Calculated properties

r2SCAN predicts that the (010) surface plane of orthorhombic Pd3P [Pnma] (3.7 Å thick film) has a DOS within ~0.2 eV of EF of 0.770 states/eV per atom.